At the DFT-PBEsol level, PtNi2Ga [I-4m2] shows an E_f of -0.38 eV per atom.